Computed values

r2SCAN+rVV10 predicts that alpha2-ZnAu3 has a ρ_calc of 16.67 g/cm3, an energy relative to competing phases of -20 meV atom⁻¹, a cohesive energy per atom of 3.43 eV atom⁻¹ and a DOS at the Fermi level of 0.19 per eV per atom. r2SCAN predicts that AlInHgTe4 (space group I-4) has a ρ_calc of 5.90 g/cm3, an energy relative to competing phases of 6 meV atom⁻¹ and a cohesive energy per atom of 2.66 eV atom⁻¹. r2SCAN+rVV10 gives TeO2 (space group P41212) a ρ_calc of 5.24 g/cm3 and a cohesive energy per atom of 3.84 eV atom⁻¹. Experiment gives TeO2 (P41212) a density of 5.99 g/cm³ (tetragonal, 298 K, X-ray density) and a cohesive energy of 3.57 eV per atom (heats of formation). r2SCAN predicts that rock-salt ThGe has a ρ_calc of 8.95 g/cm3, an energy relative to competing phases of -153 meV atom⁻¹, a cohesive energy per atom of 5.82 eV atom⁻¹ and a DOS at the Fermi level of 0.24 per eV per atom. Experimentally, it has a density of 9.17 g/cm³ (NaCl type, X-ray). r2SCAN+rVV10 gives IrOsLa2I (space group P-6m2) a ρ_calc of 9.09 g/cm3, an energy relative to competing phases of 131 meV atom⁻¹, a cohesive energy per atom of 6.08 eV atom⁻¹ and a DOS at the Fermi level of 0.75 per eV per atom. r2SCAN+D4 gives SbTeI (antimony telluroiodide) (space group C2/m) a ρ_calc of 5.74 g/cm3 and an energy relative to competing phases of -24 meV atom⁻¹. Experimentally, SbTeI (Pnma) has a density of 5.96 g/cm³ (298 K, X-ray). PBE predicts that AlSr2Li3 (space group P6_3/mmc) has a ρ_calc of 2.20 g/cm3, an energy relative to competing phases of 15 meV atom⁻¹, a cohesive energy per atom of 1.99 eV atom⁻¹ and a DOS at the Fermi level of 0.67 per eV per atom. r2SCAN predicts that CoSrO2 (space group Fmmm) has a ρ_calc of 5.63 g/cm3, an energy relative to competing phases of 37 meV atom⁻¹ and a cohesive energy per atom of 5.11 eV atom⁻¹.